compound	space group	case	method	remark	result
Ag2HgSe2SnTe2	C2	(001) slab	r²SCAN+rVV10	-	surface energy 0.36 J/m^2
AlBrS	Pna21	-	HSE06+D3	-	magnetic moment 0.00 Bohr magnetons per atom
AsO13Pb4SbSn2	C2	-	DFT-HSE06	-	calculated energy gap 2.23 eV
Cs5GeSb2As	Pnma	-	DFT-HSE06	-	volume 45.9 Å^3/atom
As2Be5Se3Zn	Imm2	-	r²SCAN+rVV10	-	calculated energy gap 1.50 eV
O26Sn4Ti9	C2/m	gap: HSE06, wavelength: 589, thickness: 500	r²SCAN with independent particles and HSE06's gap, where absorption reaches 1 per μm	0.54 eV above the gap	photon energy at which the absorption coefficient reaches 1 μm⁻¹ 4.35 eV
AlCaLiMgS4	Pc	-	DFT-PBEsol	-	e33,max 2.21 C/m2; piezoelectric charge coefficient d33 along the direction of its maximum 94.2 pC/N; maximum longitudinal piezoelectric voltage coefficient 254.0 mV m/N; highest piezoelectric charge constant in shear 106.5 pC/N; dh 78.1 pC/N; maximum electromechanical coupling coefficient k_t² 45.9 %
orthorhombic perovskite HfO3Sr	Pnma	-	DFT-HSE06	-	magnetic moment 0.00 Bohr magnetons per atom